- Cl/Si(100) at a coverage of 10.2 atoms/nm² (starting from the clean p(2×2) buckled-dimer surface), one impact of a neutral 25 eV Ar atom, incident along the normal, aimed at a point 0.1 Å from the middle of the widest gap between the top atoms, on a line that passes 0.29 Å from Cl 1.1 Å below the top and 0.60 Å from Si 3.0 Å below the top, slab at 0 K, depths below the host's highest atom, negative above it: r²SCAN molecular dynamics (remark: one trajectory, not a mean) projectile depth in the 60.1 fs snapshot -0.06 angstrom, projectile depth in the 91.1 fs snapshot -0.22 angstrom, projectile depth in the 164.9 fs snapshot -1.10 angstrom, projectile depth in the 200.9 fs snapshot -1.59 angstrom, projectile depth in the 236.9 fs snapshot -2.08 angstrom, projectile depth in the 308.9 fs snapshot -3.04 angstrom
- bare Pt(111), one impact of a neutral 4 eV Xe atom, incident at 45° from the normal, on a line that passes 1.17 Å from Pt at the top and 1.94 Å from Pt at the top, slab at 0 K, depths below the host's highest atom, negative above it: r²SCAN molecular dynamics (remark: one trajectory, not a mean) projectile depth in the 1.3 fs snapshot -4.24 angstrom, projectile depth in the 27.2 fs snapshot -3.79 angstrom, projectile depth in the 53.6 fs snapshot -3.33 angstrom, projectile depth in the 80.2 fs snapshot -2.86 angstrom, projectile depth in the 107.7 fs snapshot -2.42 angstrom, projectile depth in the 137.3 fs snapshot -2.06 angstrom
- bare W(100), one impact of a neutral 25 eV He atom, incident along the normal, on a line that passes 1.41 Å from W at the top and 1.74 Å from W at the top, slab at 0 K, depths below the host's highest atom, negative above it: r²SCAN molecular dynamics (remark: one trajectory, not a mean) projectile depth in the 0.4 fs snapshot -3.22 angstrom, projectile depth in the 2.3 fs snapshot -2.57 angstrom, projectile depth in the 4.1 fs snapshot -1.92 angstrom, projectile depth in the 6 fs snapshot -1.27 angstrom, projectile depth in the 8 fs snapshot -0.63 angstrom, projectile depth in the 10.1 fs snapshot 0.02 angstrom
- amorphous SiO2 with 1.4 free OH per nm², one impact of a neutral 15 eV Ar atom, incident along the normal, aimed at a point 0.1 Å from the middle of the widest gap between the top atoms, on a line that passes 0.78 Å from O 3.4 Å below the top and 1.48 Å from Si 3.7 Å below the top, slab at 0 K, depths below the host's highest atom, negative above it: r²SCAN molecular dynamics (remark: one trajectory, not a mean; a learned potential made the glass) projectile depth in the 1.3 fs snapshot -0.59 angstrom, projectile depth in the 8.8 fs snapshot 0.04 angstrom, projectile depth in the 16.3 fs snapshot 0.68 angstrom, projectile depth in the 23.8 fs snapshot 1.30 angstrom, projectile depth in the 32.8 fs snapshot 1.94 angstrom, projectile depth in the 46.3 fs snapshot 2.50 angstrom
- monoclinic-phase HfO2(-111) without adsorbates, one impact of a neutral 25 eV Ar atom, incident along the normal, aimed at a point 0.1 Å from the middle of the widest gap between the top atoms, on a line that passes 0.30 Å from O 2.0 Å below the top and 1.78 Å from Hf 1.5 Å below the top, slab at 0 K, depths below the host's highest atom, negative above it: r²SCAN molecular dynamics (remark: one trajectory, not a mean) projectile depth in the 35.3 fs snapshot 0.75 angstrom, projectile depth in the 55.5 fs snapshot 0.78 angstrom, projectile depth in the 68 fs snapshot 0.21 angstrom, projectile depth in the 80.2 fs snapshot -0.42 angstrom, projectile depth in the 102.2 fs snapshot -1.68 angstrom, projectile depth in the 113 fs snapshot -2.31 angstrom
- graphite(0001), one impact of a neutral 36 eV Ar atom, incident along the normal, on a line that passes 0.08 Å from C at the top and 1.36 Å from C at the top, slab at 0 K, depths below the host's highest atom, negative above it: r²SCAN molecular dynamics (remark: one trajectory, not a mean) projectile depth in the 1 fs snapshot -3.42 angstrom, projectile depth in the 5.9 fs snapshot -2.77 angstrom, projectile depth in the 10.9 fs snapshot -2.12 angstrom, projectile depth in the 16.2 fs snapshot -1.48 angstrom, projectile depth in the 21.7 fs snapshot -0.99 angstrom, projectile depth in the 24.6 fs snapshot -0.82 angstrom
- bare Cu(111) surface, one impact of a neutral 15 eV Ar atom, at normal incidence, aiming point 0.1 Å from the highest Cu atom, line of incidence 0.10 Å from surface Cu and 1.36 Å from Cu at a depth of 2.1 Å, substrate at 0 K, depths relative to the highest substrate atom, positive into the substrate: r²SCAN molecular dynamics (remark: one trajectory, not a mean) projectile depth in the 1.3 fs snapshot -3.99 angstrom, projectile depth in the 8.9 fs snapshot -3.34 angstrom, projectile depth in the 16.6 fs snapshot -2.69 angstrom, projectile depth in the 24.4 fs snapshot -2.04 angstrom, projectile depth in the 35.1 fs snapshot -1.37 angstrom, projectile depth in the 60.2 fs snapshot -1.88 angstrom